Calculated properties

At the r2SCAN+rVV10 level, the reaction Ta(NtBu)(NMe2)3 → Ta(NtBu)(NMe2)2* + NMe2* (Ta(NtBu)(NMe2)3 = (tert-butylimido)tris(dimethylamido)tantalum) on bare (0001) face of ruthenium (1.01 nm² cell) (remark: crowded by its periodic images) shows a transition-state Bader charge of the reacting Ru atom of 0.22 e, a transition-state Bader charge of the reacting Ta atom of 2.10 e and a transition-state Bader charge of the reacting N atom of -1.05 e.